Crystal	Symmetry	Case	Functional	Result
ordered Ge0.4Si0.6(110)	C2/m, no. 12	7.7 Å layer with hydrogen surface passivation	DFT-PBEsol	calculated min. direct gap 1.554 eV
Cs2PdC2	P-3m1	(11-20) surface, 11.5 Å film	DFT-PBE	ionization energy 2.19 eV